{"formula": "interstitial H in amorphous In-Mg oxide (In:Mg = 5:1)", "case": "mean over sites", "xc": "DD-PBE0", "remark": "a learned potential made the glass; leaves out levels buried in the valence band, so may be too shallow", "occupied KS level of H measured from the conduction-band minimum, q = -1 [eV]": -2.34}
{"formula": "interstitial H in amorphous In-La oxide (In:La = 5:1)", "case": "mean over sites", "xc": "DD-PBE0", "remark": "a learned potential made the glass; leaves out levels buried in the valence band, so may be too shallow", "occupied KS level of H measured from the conduction-band minimum, q = -1 [eV]": -2.64}
{"formula": "hydrogen interstitial defect in a-In-Y-O, In/Y = 5/1", "case": "mean of the values at the individual sites", "xc": "DD-PBE0", "remark": "a learned potential made the glass; leaves out levels buried in the valence band, so may be too shallow", "occupied KS level of H measured from the conduction-band minimum, q = -1 [eV]": -2.59}